Computed values

When Hg3TeI4 [R3c, rhombohedral] is calculated with r2SCAN, the average volume per atom is 45 Å³/atom.
When Ba2CaAs2 [P3m1, trigonal] is calculated with r2SCAN+rVV10, the net magnetic moment μ is 0.0 μ_B/atom.